First-principles data

Crystal	Symmetry	Method	Result
K2Pd2Sn	P-3m1, no. 164	r²SCAN	mass density 3.66 g cm⁻³; energy relative to competing phases -10 meV/atom; cohesive energy per atom 2.97 eV atom⁻¹; density of states at the Fermi level 0.59 per eV per atom
U2MnC3	Immm	r²SCAN	V/N 13.3 Å³ per atom
MgZr3Ga2	Pmma, no. 51	r²SCAN	V/N 19.5 Å³ per atom
UNb2B4	Immm, no. 71	r²SCAN	calculated energy gap 0.00 eV
Ba6Zn5Ga5Si2	P-6m2, no. 187	r²SCAN	V/N 28.1 Å³ per atom
SrLaCuO4	I4mm, no. 107	r²SCAN	magnetic moment per atom 0.00 Bohr magnetons per atom
Ag2PdO2	Immm, no. 71	r²SCAN	calculated lowest direct bandgap 1.13 eV
Fe2OBr4	C2/m, no. 12	r2SCAN+rVV10	formation energy per atom -0.84 eV atom⁻¹
Zn2Ru2O7	P-31m, no. 162	r²SCAN	formation energy per atom -1.09 eV atom⁻¹
SrRu2As2	I4/mmm, no. 139	GGA-PBE	V/N 20.1 Å³ per atom
Hg2PtI6	P-1, no. 2	vdW-DF3-opt2	V/N 36.3 Å³ per atom
AgAuI4	P2/c, no. 13	GGA-PBE	mass density 5.16 g cm⁻³; energy relative to competing phases 24 meV/atom; cohesive energy per atom 1.92 eV atom⁻¹